{"formula": "Al substituting for Ru at the coincidence interface of RuAl(110) with Si-terminated 3C-SiC(111)", "case": "one antisite atom per 1.64 nm², matched at 13:20 surface cells, rotated by 16.1°, SiC strained by 0.8% and -1.3%", "xc": "r²SCAN", "remark": "not checked against measurements; an idealized interface, with no sites tried inside the SiC; the host has moments that may be an artifact", "surface segregation energy of an antisite defect in bulk RuAl to the RuAl fracture surface, negative if bound [eV]": -1.12}
{"formula": "Al-for-Ru substitution at the coincidence-type interphase boundary between (110)-oriented RuAl and (0001)-oriented Ti", "case": "one antisite atom per 1.26 nm², matched at 10:18 surface cells, rotated by 5.3°, Ti strained by -2.2% and -4.2%", "xc": "r²SCAN", "remark": "not checked against measurements; an idealized interface, with no sites tried inside the Ti; a lower structure may exist; a lower, rearranged form isn't counted; the conductor would break within itself first", "surface segregation energy of an antisite defect in bulk RuAl to the RuAl fracture surface, negative if bound [eV]": -1.16}
{"formula": "Ti substituting for Al at the metastable form of the coincidence interface of RuAl(110) with O-terminated α-quartz SiO2(0001)", "case": "one solute atom per 1.26 nm², matched at 10:6 surface cells, rotated by 0°, SiO2 strained by 1.1% and -1%", "xc": "r²SCAN", "remark": "not checked against measurements; an idealized interface, with no sites tried inside the SiO2; the partner has distorted; the clean interface may be only metastable; may not be fully relaxed; the host has moments that may be an artifact; the interface was relaxed in a higher electronic state; the conductor would break within itself first; the fracture surfaces are metastable; the bare oxygen-rich face may have a lower form", "free-surface segregation energy from a substitutional site in bulk RuAl (negative if bound), solute on the RuAl fracture surface [eV]": 0.10}
{"formula": "Cl substituting for Al at the coincidence interface of RuAl(110) with Ta-terminated WC-type TaN(0001)", "case": "one solute atom per 1.51 nm², matched at 6:10 surface cells, rotated by 24.7°, TaN strained by 1.6% and -0.5%", "xc": "r²SCAN", "remark": "not checked against measurements; an idealized interface, with no sites tried inside the TaN; its electronic state is unsure; the host has moments that may be an artifact; may not be fully relaxed; the conductor would break within itself first", "free-surface segregation energy E_seg^FS (solute on the TaN fracture surface, referenced to a substitutional site in bulk RuAl, negative if bound) [eV]": -4.97}